DFT results

ScMnPb (P4/nmm) by DFT (PBEsol) -> net magnetization 0.77 μB per atom
rhombohedral B2CV6 (R-3) by PET-MAD-S 1.6 (machine-learned potential) -> Debye temperature from elastic wave velocities 624.7 K
orthorhombic ZnIr3La2Ge4 (C222), neutral Ir-site vacancy (V_Ir) (5-fold site), 30-site supercell by vdW-DF-C09 -> DOS within ~0.4 eV of E_F 0.543 states/eV per atom
tetragonal Fe2LuSi2(100) surface (I4/mmm), 5.8-Å-thick slab by PBEsol+DMFT -> calculated E_g 0.00 eV
SrPdAuAs2 (P4/nmm) by HSE06 hybrid DFT -> DOS within ~0.2 eV of E_F 0.253 states/eV per atom
NiCu5 (C2/m), (100) surface, 3.8 Å film by DFT-LDA (remark: doubtful: it includes the strain energy of another functional's geometry) -> surface energy 2.61 J/m2
Y8Sb3Te4S (R-3m) by DFT (PBEsol) -> DOS within ~0.4 eV of E_F 0.410 states/eV per atom
monoclinic Hf2S3(010) surface (C2/m), 10.6-Å-thick slab by HSE03 -> calculated E_g 0.00 eV
orthorhombic CuIr2Sc3 (Cmmm), neutral Sc-site vacancy (V_Sc) (14-fold site), 24-site supercell by r2SCAN meta-GGA -> average outward movement of the atoms coordinating the defect site 0.010 angstrom, maximum host-atom displacement 0.225 angstrom
CsCl-type GaCo, Hg-for-Ga substitution (Hg_Ga), 1/16 substitution by DFT (PBEsol) -> DOS within ~0.4 eV of E_F 0.610 states/eV per atom
rhombohedral GaIn4Te3Se2(010) surface (R3m), 6.3-Å-thick slab by DFT-LDA -> work function 4.56 eV
monoclinic Zr4Hf4C7N (Cm), neutral C-site vacancy (V_C) (site 3 of 7), 48-site supercell by HSE06 hybrid DFT -> DOS within ~0.4 eV of E_F 0.155 states/eV per atom